{"compound": "Lu2ZrS5", "space_group": "C2/m, no. 12", "method": "MPB, on r²SCAN+rVV10 with the gap of HSE06", "shortest anomalous-dispersion wavelength λ_min of a waveguide [nm]": 820}
{"compound": "Be2AlF7", "space_group": "R-3, no. 148", "system": "temperature: 300, grain: 20", "method": "r²SCAN", "κ_ph ∥ c (300 K, BTE, r2SCAN) [W m-1 K-1]": 4.13}
{"compound": "HgAl2SiAs4", "space_group": "Pmn21, no. 31", "system": "temperature: 300, grain: 50", "method": "Boltzmann equation in PET-MAD, on a structure that the potential relaxed and DFT didn't", "wave-like tunneling fraction of κ_L at 300 K from the Boltzmann transport equation with a machine learning potential [%]": 1.36, "fraction of the scattering of heat-carrying phonons arising from four-phonon (4ph) processes at 300 K in a Boltzmann transport calculation with a machine learning interatomic potential (MLIP) [%]": 9.7, "MFP below which phonons contribute 50% of κ_lat at 300 K (ML potential, BTE) [nm]": 162.9, "lattice thermal conductivity along the a axis at 300 K from the Boltzmann transport equation with a machine learning interatomic potential [W m-1 K-1]": 7.15, "κ_L along b at 300 K (BTE, MLIP) [W m-1 K-1]": 6.80, "κ_ph ∥ c (300 K, BTE, ML potential) [W m-1 K-1]": 8.26}
{"compound": "BaMo4O8", "space_group": "P-1, no. 2", "method": "r²SCAN", "G [GPa]": 47, "elastic modulus [GPa]": 124}